Relaxed structures from a DFT study of Rh(CF3C(O)CC(CF3)O) adsorbed on Rh(100)

They can include metastable forms and reference structures, such as a clean host or a free molecule. Learned potentials proposed many of the starting structures, and made any amorphous part.

A slab (C5F6O2Rh126), relaxed in rev-vdW-DF2 with the first 75 atoms held:
139
Lattice="13.4753 0 0 0 13.4753 0 0 0 25" pbc="T T F"
Rh 0 0 6
Rh 2.695 0 6
Rh 5.39 0 6
Rh 8.085 0 6
Rh 10.78 0 6
Rh 0 2.695 6
Rh 2.695 2.695 6
Rh 5.39 2.695 6
Rh 8.085 2.695 6
Rh 10.78 2.695 6
Rh 0 5.39 6
Rh 2.695 5.39 6
Rh 5.39 5.39 6
Rh 8.085 5.39 6
Rh 10.78 5.39 6
Rh 0 8.085 6
Rh 2.695 8.085 6
Rh 5.39 8.085 6
Rh 8.085 8.085 6
Rh 10.78 8.085 6
Rh 0 10.78 6
Rh 2.695 10.78 6
Rh 5.39 10.78 6
Rh 8.085 10.78 6
Rh 10.78 10.78 6
Rh 1.348 1.348 7.906
Rh 4.043 1.348 7.906
Rh 6.738 1.348 7.906
Rh 9.433 1.348 7.906
Rh 12.128 1.348 7.906
Rh 1.348 4.043 7.906
Rh 4.043 4.043 7.906
Rh 6.738 4.043 7.906
Rh 9.433 4.043 7.906
Rh 12.128 4.043 7.906
Rh 1.348 6.738 7.906
Rh 4.043 6.738 7.906
Rh 6.738 6.738 7.906
Rh 9.433 6.738 7.906
Rh 12.128 6.738 7.906
Rh 1.348 9.433 7.906
Rh 4.043 9.433 7.906
Rh 6.738 9.433 7.906
Rh 9.433 9.433 7.906
Rh 12.128 9.433 7.906
Rh 1.348 12.128 7.906
Rh 4.043 12.128 7.906
Rh 6.738 12.128 7.906
Rh 9.433 12.128 7.906
Rh 12.128 12.128 7.906
Rh 0 0 9.811
Rh 2.695 0 9.811
Rh 5.39 0 9.811
Rh 8.085 0 9.811
Rh 10.78 0 9.811
Rh 0 2.695 9.811
Rh 2.695 2.695 9.811
Rh 5.39 2.695 9.811
Rh 8.085 2.695 9.811
Rh 10.78 2.695 9.811
Rh 0 5.39 9.811
Rh 2.695 5.39 9.811
Rh 5.39 5.39 9.811
Rh 8.085 5.39 9.811
Rh 10.78 5.39 9.811
Rh 0 8.085 9.811
Rh 2.695 8.085 9.811
Rh 5.39 8.085 9.811
Rh 8.085 8.085 9.811
Rh 10.78 8.085 9.811
Rh 0 10.78 9.811
Rh 2.695 10.78 9.811
Rh 5.39 10.78 9.811
Rh 8.085 10.78 9.811
Rh 10.78 10.78 9.811
Rh 1.345 1.35 11.73
Rh 4.04 1.346 11.729
Rh 6.732 1.346 11.716
Rh 9.433 1.339 11.733
Rh 12.13 1.355 11.724
Rh 1.339 4.044 11.729
Rh 4.039 4.04 11.724
Rh 9.43 4.035 11.735
Rh 6.745 4.051 11.733
Rh 1.345 6.739 11.727
Rh 4.041 6.74 11.727
Rh 6.743 6.738 11.736
Rh 9.431 6.74 11.74
Rh 12.115 6.751 11.743
Rh 1.357 9.432 11.722
Rh 4.048 9.427 11.727
Rh 6.76 9.408 11.746
Rh 9.436 9.431 11.731
Rh 12.135 9.435 11.715
Rh 1.356 12.132 11.731
Rh 4.04 12.127 11.732
Rh 6.733 12.125 11.72
Rh 9.433 12.134 11.727
Rh 12.139 12.142 11.712
Rh 12.104 4.068 11.755
Rh 8.07 2.662 13.545
Rh 5.364 5.383 13.546
Rh 0.015 10.776 13.542
Rh 5.388 10.768 13.546
Rh 10.859 10.796 13.53
Rh 2.695 0.003 13.559
Rh 5.402 0.003 13.551
Rh 10.776 0.01 13.62
Rh 13.462 0.007 13.553
Rh 2.693 2.697 13.554
Rh 5.388 2.691 13.555
Rh 10.786 2.68 13.552
Rh 13.473 2.697 13.558
Rh 0.003 5.396 13.557
Rh 2.688 5.392 13.554
Rh 8.001 5.352 13.595
Rh 10.818 5.398 13.627
Rh 0.012 8.092 13.556
Rh 2.697 8.087 13.56
Rh 5.389 8.082 13.564
Rh 10.85 8.133 13.645
Rh 2.7 10.778 13.556
Rh 8.024 10.788 13.561
Rh 8.082 13.473 13.618
Rh 8.066 8.107 13.752
O 9.318 5.701 15.16
C 9.522 8.168 15.213
Rh 9.455 11.955 15.229
C 8.844 6.93 15.492
C 10.005 9.11 16.192
O 9.684 10.314 16.423
F 6.942 5.919 16.552
C 7.915 6.845 16.711
F 11.403 7.297 16.982
F 7.325 8.034 16.966
F 12.216 9.325 17.055
C 11.085 8.592 17.183
F 8.623 6.496 17.813
F 10.648 8.725 18.452

A slab (C5F6O2Rh126), relaxed in rev-vdW-DF2 with the first 75 atoms held:
139
Lattice="13.4753 0 0 0 13.4753 0 0 0 25" pbc="T T F"
Rh 0 0 6
Rh 2.695 0 6
Rh 5.39 0 6
Rh 8.085 0 6
Rh 10.78 0 6
Rh 0 2.695 6
Rh 2.695 2.695 6
Rh 5.39 2.695 6
Rh 8.085 2.695 6
Rh 10.78 2.695 6
Rh 0 5.39 6
Rh 2.695 5.39 6
Rh 5.39 5.39 6
Rh 8.085 5.39 6
Rh 10.78 5.39 6
Rh 0 8.085 6
Rh 2.695 8.085 6
Rh 5.39 8.085 6
Rh 8.085 8.085 6
Rh 10.78 8.085 6
Rh 0 10.78 6
Rh 2.695 10.78 6
Rh 5.39 10.78 6
Rh 8.085 10.78 6
Rh 10.78 10.78 6
Rh 1.348 1.348 7.906
Rh 4.043 1.348 7.906
Rh 6.738 1.348 7.906
Rh 9.433 1.348 7.906
Rh 12.128 1.348 7.906
Rh 1.348 4.043 7.906
Rh 4.043 4.043 7.906
Rh 6.738 4.043 7.906
Rh 9.433 4.043 7.906
Rh 12.128 4.043 7.906
Rh 1.348 6.738 7.906
Rh 4.043 6.738 7.906
Rh 6.738 6.738 7.906
Rh 9.433 6.738 7.906
Rh 12.128 6.738 7.906
Rh 1.348 9.433 7.906
Rh 4.043 9.433 7.906
Rh 6.738 9.433 7.906
Rh 9.433 9.433 7.906
Rh 12.128 9.433 7.906
Rh 1.348 12.128 7.906
Rh 4.043 12.128 7.906
Rh 6.738 12.128 7.906
Rh 9.433 12.128 7.906
Rh 12.128 12.128 7.906
Rh 0 0 9.811
Rh 2.695 0 9.811
Rh 5.39 0 9.811
Rh 8.085 0 9.811
Rh 10.78 0 9.811
Rh 0 2.695 9.811
Rh 2.695 2.695 9.811
Rh 5.39 2.695 9.811
Rh 8.085 2.695 9.811
Rh 10.78 2.695 9.811
Rh 0 5.39 9.811
Rh 2.695 5.39 9.811
Rh 5.39 5.39 9.811
Rh 8.085 5.39 9.811
Rh 10.78 5.39 9.811
Rh 0 8.085 9.811
Rh 2.695 8.085 9.811
Rh 5.39 8.085 9.811
Rh 8.085 8.085 9.811
Rh 10.78 8.085 9.811
Rh 0 10.78 9.811
Rh 2.695 10.78 9.811
Rh 5.39 10.78 9.811
Rh 8.085 10.78 9.811
Rh 10.78 10.78 9.811
Rh 1.345 1.348 11.729
Rh 6.732 1.347 11.742
Rh 9.424 1.342 11.732
Rh 12.121 1.35 11.722
Rh 4.038 1.358 11.731
Rh 1.343 4.05 11.72
Rh 4.043 4.048 11.723
Rh 6.74 4.038 11.73
Rh 9.433 4.038 11.728
Rh 12.125 4.045 11.727
Rh 1.35 6.748 11.729
Rh 4.047 6.746 11.729
Rh 6.75 6.73 11.719
Rh 9.444 6.729 11.713
Rh 12.133 6.74 11.729
Rh 1.354 9.448 11.746
Rh 4.038 9.434 11.732
Rh 6.745 9.424 11.721
Rh 9.433 9.427 11.732
Rh 12.134 9.434 11.734
Rh 4.049 12.125 11.729
Rh 6.744 12.134 11.729
Rh 9.428 12.122 11.733
Rh 12.13 12.122 11.728
Rh 1.367 12.133 11.76
Rh 2.686 2.733 13.544
Rh 5.387 5.391 13.55
Rh 8.094 5.397 13.549
Rh 13.437 0.005 13.551
Rh 2.617 0.067 13.6
Rh 5.391 2.708 13.559
Rh 8.082 2.691 13.559
Rh 10.775 2.692 13.554
Rh 13.465 2.702 13.551
Rh 0.004 5.396 13.554
Rh 2.693 5.401 13.557
Rh 10.782 5.389 13.555
Rh 5.392 8.041 13.564
Rh 0.003 8.09 13.559
Rh 2.7 8.084 13.556
Rh 8.108 8.066 13.611
Rh 10.777 8.076 13.551
Rh 0.005 10.78 13.567
Rh 5.394 10.818 13.641
Rh 8.086 10.765 13.599
Rh 10.777 10.782 13.557
Rh 5.343 13.458 13.622
Rh 8.084 13.467 13.56
Rh 10.772 13.472 13.557
Rh 2.742 10.813 13.693
C 4.15 11.339 15.157
Rh 6.697 9.377 15.258
O 3.228 0.096 15.506
C 4.33 12.813 15.46
C 4.136 10.381 16.252
O 5.086 9.595 16.526
F 6.439 12.473 16.582
C 5.266 13.154 16.637
F 5.548 0.996 16.686
F 2.263 9.078 16.92
F 2.037 11.255 17.008
C 2.909 10.245 17.182
F 4.676 12.821 17.817
F 3.288 10.222 18.472

A slab (C5F6O2Rh126), relaxed in rev-vdW-DF2 with the first 75 atoms held:
139
Lattice="13.4753 0 0 0 13.4753 0 0 0 25" pbc="T T F"
Rh 0 0 6
Rh 2.695 0 6
Rh 5.39 0 6
Rh 8.085 0 6
Rh 10.78 0 6
Rh 0 2.695 6
Rh 2.695 2.695 6
Rh 5.39 2.695 6
Rh 8.085 2.695 6
Rh 10.78 2.695 6
Rh 0 5.39 6
Rh 2.695 5.39 6
Rh 5.39 5.39 6
Rh 8.085 5.39 6
Rh 10.78 5.39 6
Rh 0 8.085 6
Rh 2.695 8.085 6
Rh 5.39 8.085 6
Rh 8.085 8.085 6
Rh 10.78 8.085 6
Rh 0 10.78 6
Rh 2.695 10.78 6
Rh 5.39 10.78 6
Rh 8.085 10.78 6
Rh 10.78 10.78 6
Rh 1.348 1.348 7.906
Rh 4.043 1.348 7.906
Rh 6.738 1.348 7.906
Rh 9.433 1.348 7.906
Rh 12.128 1.348 7.906
Rh 1.348 4.043 7.906
Rh 4.043 4.043 7.906
Rh 6.738 4.043 7.906
Rh 9.433 4.043 7.906
Rh 12.128 4.043 7.906
Rh 1.348 6.738 7.906
Rh 4.043 6.738 7.906
Rh 6.738 6.738 7.906
Rh 9.433 6.738 7.906
Rh 12.128 6.738 7.906
Rh 1.348 9.433 7.906
Rh 4.043 9.433 7.906
Rh 6.738 9.433 7.906
Rh 9.433 9.433 7.906
Rh 12.128 9.433 7.906
Rh 1.348 12.128 7.906
Rh 4.043 12.128 7.906
Rh 6.738 12.128 7.906
Rh 9.433 12.128 7.906
Rh 12.128 12.128 7.906
Rh 0 0 9.811
Rh 2.695 0 9.811
Rh 5.39 0 9.811
Rh 8.085 0 9.811
Rh 10.78 0 9.811
Rh 0 2.695 9.811
Rh 2.695 2.695 9.811
Rh 5.39 2.695 9.811
Rh 8.085 2.695 9.811
Rh 10.78 2.695 9.811
Rh 0 5.39 9.811
Rh 2.695 5.39 9.811
Rh 5.39 5.39 9.811
Rh 8.085 5.39 9.811
Rh 10.78 5.39 9.811
Rh 0 8.085 9.811
Rh 2.695 8.085 9.811
Rh 5.39 8.085 9.811
Rh 8.085 8.085 9.811
Rh 10.78 8.085 9.811
Rh 0 10.78 9.811
Rh 2.695 10.78 9.811
Rh 5.39 10.78 9.811
Rh 8.085 10.78 9.811
Rh 10.78 10.78 9.811
Rh 1.35 1.343 11.732
Rh 12.135 1.345 11.73
Rh 4.048 1.355 11.715
Rh 6.74 1.351 11.727
Rh 9.433 1.35 11.725
Rh 1.348 4.043 11.733
Rh 4.043 4.046 11.729
Rh 6.739 4.043 11.729
Rh 9.433 4.043 11.725
Rh 12.134 4.041 11.727
Rh 1.343 6.735 11.734
Rh 4.04 6.738 11.726
Rh 6.738 6.732 11.72
Rh 9.446 6.748 11.735
Rh 12.135 6.751 11.74
Rh 1.348 9.425 11.738
Rh 4.038 9.435 11.723
Rh 6.732 9.431 11.718
Rh 9.421 9.43 11.731
Rh 1.322 12.117 11.746
Rh 4.043 12.137 11.715
Rh 6.739 12.136 11.721
Rh 9.435 12.122 11.734
Rh 12.118 12.127 11.74
Rh 12.133 9.444 11.751
Rh 5.383 0.006 13.546
Rh 10.784 5.371 13.549
Rh 2.714 8.084 13.55
Rh 8.065 8.077 13.542
Rh 2.733 10.772 13.548
Rh 5.383 10.777 13.544
Rh 8.045 10.786 13.542
Rh 0.012 -0.001 13.62
Rh 2.723 0.029 13.602
Rh 8.084 0.004 13.557
Rh 10.786 0.033 13.551
Rh 2.704 2.69 13.55
Rh 5.392 2.697 13.555
Rh 8.088 2.695 13.554
Rh 10.784 2.699 13.554
Rh 13.474 2.689 13.558
Rh 0.005 5.388 13.562
Rh 2.697 5.387 13.557
Rh 5.389 5.395 13.554
Rh 8.085 5.388 13.553
Rh 10.766 7.992 13.598
Rh 5.392 8.084 13.556
Rh 10.715 10.874 13.609
Rh 0.015 8.062 13.666
Rh 13.409 10.79 13.754
O 10.868 9.424 15.139
C 13.306 9.338 15.259
Rh 1.477 12.108 15.271
C 12.028 9.931 15.559
C 0.905 9.394 16.243
O 1.605 10.41 16.495
F 2.396 7.589 16.736
C 11.802 10.775 16.833
F 10.566 11.292 16.876
F 0.252 7.22 17.005
F 12.677 11.804 16.972
C 1.219 8.153 17.108
F 11.96 9.974 17.922
F 1.326 8.508 18.402

A slab (C5F6O2Rh126), relaxed in rev-vdW-DF2 with the first 75 atoms held:
139
Lattice="13.4753 0 0 0 13.4753 0 0 0 25" pbc="T T F"
Rh 0 0 6
Rh 2.695 0 6
Rh 5.39 0 6
Rh 8.085 0 6
Rh 10.78 0 6
Rh 0 2.695 6
Rh 2.695 2.695 6
Rh 5.39 2.695 6
Rh 8.085 2.695 6
Rh 10.78 2.695 6
Rh 0 5.39 6
Rh 2.695 5.39 6
Rh 5.39 5.39 6
Rh 8.085 5.39 6
Rh 10.78 5.39 6
Rh 0 8.085 6
Rh 2.695 8.085 6
Rh 5.39 8.085 6
Rh 8.085 8.085 6
Rh 10.78 8.085 6
Rh 0 10.78 6
Rh 2.695 10.78 6
Rh 5.39 10.78 6
Rh 8.085 10.78 6
Rh 10.78 10.78 6
Rh 1.348 1.348 7.906
Rh 4.043 1.348 7.906
Rh 6.738 1.348 7.906
Rh 9.433 1.348 7.906
Rh 12.128 1.348 7.906
Rh 1.348 4.043 7.906
Rh 4.043 4.043 7.906
Rh 6.738 4.043 7.906
Rh 9.433 4.043 7.906
Rh 12.128 4.043 7.906
Rh 1.348 6.738 7.906
Rh 4.043 6.738 7.906
Rh 6.738 6.738 7.906
Rh 9.433 6.738 7.906
Rh 12.128 6.738 7.906
Rh 1.348 9.433 7.906
Rh 4.043 9.433 7.906
Rh 6.738 9.433 7.906
Rh 9.433 9.433 7.906
Rh 12.128 9.433 7.906
Rh 1.348 12.128 7.906
Rh 4.043 12.128 7.906
Rh 6.738 12.128 7.906
Rh 9.433 12.128 7.906
Rh 12.128 12.128 7.906
Rh 0 0 9.811
Rh 2.695 0 9.811
Rh 5.39 0 9.811
Rh 8.085 0 9.811
Rh 10.78 0 9.811
Rh 0 2.695 9.811
Rh 2.695 2.695 9.811
Rh 5.39 2.695 9.811
Rh 8.085 2.695 9.811
Rh 10.78 2.695 9.811
Rh 0 5.39 9.811
Rh 2.695 5.39 9.811
Rh 5.39 5.39 9.811
Rh 8.085 5.39 9.811
Rh 10.78 5.39 9.811
Rh 0 8.085 9.811
Rh 2.695 8.085 9.811
Rh 5.39 8.085 9.811
Rh 8.085 8.085 9.811
Rh 10.78 8.085 9.811
Rh 0 10.78 9.811
Rh 2.695 10.78 9.811
Rh 5.39 10.78 9.811
Rh 8.085 10.78 9.811
Rh 10.78 10.78 9.811
Rh 1.346 1.35 11.727
Rh 9.433 1.345 11.724
Rh 12.129 1.348 11.728
Rh 4.042 1.354 11.72
Rh 6.736 1.35 11.728
Rh 1.349 4.042 11.725
Rh 6.741 4.043 11.72
Rh 9.448 4.027 11.698
Rh 12.133 4.04 11.726
Rh 4.046 4.054 11.723
Rh 1.347 6.735 11.722
Rh 4.061 6.75 11.749
Rh 9.418 6.736 11.736
Rh 12.128 6.729 11.718
Rh 1.346 9.431 11.721
Rh 4.05 9.428 11.748
Rh 6.74 9.431 11.744
Rh 12.125 9.432 11.719
Rh 1.348 12.127 11.721
Rh 4.039 12.136 11.718
Rh 6.743 12.124 11.748
Rh 9.426 12.119 11.73
Rh 12.125 12.133 11.717
Rh 6.736 6.753 11.755
Rh 9.423 9.422 11.758
Rh 2.695 0.009 13.549
Rh 8.09 0.033 13.55
Rh 5.385 2.706 13.549
Rh 8.096 2.708 13.546
Rh 2.697 5.379 13.548
Rh 10.777 5.373 13.546
Rh 2.661 8.078 13.538
Rh 10.804 8.071 13.539
Rh 13.467 8.084 13.549
Rh 2.668 10.807 13.544
Rh 10.818 10.791 13.543
Rh 13.473 10.78 13.549
Rh 5.377 0.025 13.552
Rh 10.78 0 13.552
Rh 0.002 2.697 13.554
Rh 2.698 2.697 13.553
Rh 10.78 2.693 13.553
Rh 8.12 5.337 13.597
Rh -0.001 5.392 13.555
Rh 5.37 5.363 13.591
Rh 5.347 10.854 13.637
Rh -0.001 13.471 13.552
Rh 8.13 7.962 13.678
Rh 8.113 10.883 13.667
Rh 5.301 8.157 13.836
O 8.274 9.454 15.2
C 5.806 9.678 15.174
Rh 6.668 6.589 15.29
C 7.159 10.163 15.459
C 5.104 8.691 15.973
F 3.119 10.058 16.181
F 2.891 7.9 16.496
O 5.808 7.775 16.639
C 3.748 8.943 16.642
C 7.301 11.064 16.695
F 8.493 11.694 16.728
F 6.325 11.997 16.741
F 7.203 10.313 17.82
F 3.936 9.125 17.964

A slab (C5F6O2Rh126), relaxed in rev-vdW-DF2 with the first 75 atoms held:
139
Lattice="13.4753 0 0 0 13.4753 0 0 0 25" pbc="T T F"
Rh 0 0 6
Rh 2.695 0 6
Rh 5.39 0 6
Rh 8.085 0 6
Rh 10.78 0 6
Rh 0 2.695 6
Rh 2.695 2.695 6
Rh 5.39 2.695 6
Rh 8.085 2.695 6
Rh 10.78 2.695 6
Rh 0 5.39 6
Rh 2.695 5.39 6
Rh 5.39 5.39 6
Rh 8.085 5.39 6
Rh 10.78 5.39 6
Rh 0 8.085 6
Rh 2.695 8.085 6
Rh 5.39 8.085 6
Rh 8.085 8.085 6
Rh 10.78 8.085 6
Rh 0 10.78 6
Rh 2.695 10.78 6
Rh 5.39 10.78 6
Rh 8.085 10.78 6
Rh 10.78 10.78 6
Rh 1.348 1.348 7.906
Rh 4.043 1.348 7.906
Rh 6.738 1.348 7.906
Rh 9.433 1.348 7.906
Rh 12.128 1.348 7.906
Rh 1.348 4.043 7.906
Rh 4.043 4.043 7.906
Rh 6.738 4.043 7.906
Rh 9.433 4.043 7.906
Rh 12.128 4.043 7.906
Rh 1.348 6.738 7.906
Rh 4.043 6.738 7.906
Rh 6.738 6.738 7.906
Rh 9.433 6.738 7.906
Rh 12.128 6.738 7.906
Rh 1.348 9.433 7.906
Rh 4.043 9.433 7.906
Rh 6.738 9.433 7.906
Rh 9.433 9.433 7.906
Rh 12.128 9.433 7.906
Rh 1.348 12.128 7.906
Rh 4.043 12.128 7.906
Rh 6.738 12.128 7.906
Rh 9.433 12.128 7.906
Rh 12.128 12.128 7.906
Rh 0 0 9.811
Rh 2.695 0 9.811
Rh 5.39 0 9.811
Rh 8.085 0 9.811
Rh 10.78 0 9.811
Rh 0 2.695 9.811
Rh 2.695 2.695 9.811
Rh 5.39 2.695 9.811
Rh 8.085 2.695 9.811
Rh 10.78 2.695 9.811
Rh 0 5.39 9.811
Rh 2.695 5.39 9.811
Rh 5.39 5.39 9.811
Rh 8.085 5.39 9.811
Rh 10.78 5.39 9.811
Rh 0 8.085 9.811
Rh 2.695 8.085 9.811
Rh 5.39 8.085 9.811
Rh 8.085 8.085 9.811
Rh 10.78 8.085 9.811
Rh 0 10.78 9.811
Rh 2.695 10.78 9.811
Rh 5.39 10.78 9.811
Rh 8.085 10.78 9.811
Rh 10.78 10.78 9.811
Rh 1.342 1.342 11.721
Rh 4.049 1.345 11.732
Rh 6.736 1.34 11.727
Rh 12.119 1.35 11.727
Rh 1.345 4.044 11.723
Rh 4.04 4.029 11.724
Rh 12.127 4.044 11.72
Rh 9.417 4.062 11.74
Rh 1.346 6.738 11.719
Rh 4.059 6.712 11.75
Rh 6.739 6.737 11.739
Rh 12.138 6.742 11.72
Rh 9.446 6.754 11.71
Rh 1.354 9.435 11.718
Rh 6.733 9.424 11.743
Rh 9.426 9.432 11.729
Rh 12.132 9.441 11.719
Rh 1.345 12.128 11.724
Rh 4.036 12.12 11.72
Rh 6.737 12.122 11.719
Rh 9.438 12.136 11.716
Rh 12.128 12.132 11.727
Rh 9.41 1.378 11.751
Rh 6.727 4.05 11.754
Rh 4.063 9.403 11.751
Rh 2.659 2.687 13.542
Rh 10.815 5.398 13.55
Rh 0.016 8.095 13.544
Rh 10.817 8.095 13.544
Rh 2.688 10.775 13.547
Rh 5.392 10.775 13.549
Rh 8.094 10.808 13.545
Rh 5.383 13.438 13.544
Rh 8.088 13.469 13.549
Rh -0.001 0.003 13.553
Rh 10.776 0.004 13.553
Rh 5.306 2.629 13.599
Rh 8.125 2.692 13.622
Rh 10.785 2.705 13.554
Rh 13.466 2.696 13.552
Rh 0.001 5.386 13.551
Rh 2.65 5.353 13.592
Rh 2.667 8.118 13.585
Rh 8.188 8.132 13.591
Rh 0 10.782 13.553
Rh 10.782 10.787 13.552
Rh 2.692 13.468 13.555
Rh 8.21 5.425 13.665
Rh 5.372 8.087 13.687
Rh 5.294 5.298 13.767
C 6.813 5.368 15.092
O 6.628 2.944 15.2
O 6.985 7.794 15.242
Rh 3.818 6.785 15.295
C 6.19 4.175 15.539
C 7.45 6.558 15.527
F 9.354 7.44 16.679
F 4.333 3.295 16.769
C 5.375 4.14 16.827
C 8.355 6.536 16.757
F 8.9 5.315 16.947
F 4.87 5.391 17.137
F 6.148 3.78 17.868
F 7.624 6.835 17.863
